Simulation summary

Within HSE06 with spin–orbit coupling, positive charge carriers (holes) in monoclinic Ga2TiO5 (C2/c, monoclinic) is found to have a thermoelectric power (TEP) at 900 K with doping of 1e+18 per cubic centimetre of 833 μV/K, a thermoelectric power (TEP) at 900 K with doping of 1e+19 per cubic centimetre of 635 μV/K, a thermoelectric power (TEP) at 900 K with doping of 1e+20 per cubic centimetre of 437 μV/K and a thermoelectric power (TEP) at 900 K with doping of 1e+21 per cubic centimetre of 242 μV/K.

CsCl-type LaMg was studied in r2SCAN meta-GGA, where its scattering efficiency of the most intense Raman band equals 0 ×10⁻⁹ per cm per sr and its total Raman scattering efficiency S equals 0 ×10⁻⁹ per cm per sr.